Simulation summary

| compound | symmetry | system | functional | remark | ionization potential [eV] |
|---|---|---|---|---|---|
| monoclinic AgBi2S3F | P2_1/m | (010) facet, 5.9 Å film | DFT-r2SCAN | - | 5.27 |
| orthorhombic GaAlN2 | Pna2_1 | (010) facet, 12.6 Å film | DFT-PBEsol | - | 5.94 |
| tetragonal RbIn4I5 | I4/m | (110) facet, 7.7 Å film | TASK | - | 5.56 |
| BeGeN2 | Pna21 | (010) surface, 11.8 Å film | r2SCAN+rVV10 | - | 6.29 |
| In6PSb5 | C2/m | (110) surface, 7.9 Å film | DFT-r2SCAN | - | 4.54 |
| tetragonal silver orthosilicate (Ag4SiO4) | P4_2/n | (001) facet, 4.6 Å film | DFT-HSE06 | - | 6.58 |
| cubic NaRaIrH6 | F-43m | (110) facet, 8.4 Å film | r2SCAN+rVV10+SOC | doubtful: the cells may differ in a second way, such as a distortion that only some of them made, so their differences needn't come from the stated change | 4.54 |
| orthorhombic HgZnSe2 | Pna2_1 | (100) facet, 14.3 Å film | HLE16 | - | 7.12 |
| tetragonal Ba2HfSe4 | I4/mmm | (100) facet, 7.7 Å film | HISS | - | 4.91 |
| trigonal AlSnO3 | P-31m | (10-11) facet, 10.8 Å film | DFT-HSE06 | - | 7.63 |
| monoclinic AuAlS2 | P2/c | (110) facet, 12.6 Å film | DFT-PBEsol | - | 5.92 |
| monoclinic Hg2Zn3S4Se | Cm | (010) facet, 7.9 Å film | DFT-PBEsol | - | 5.82 |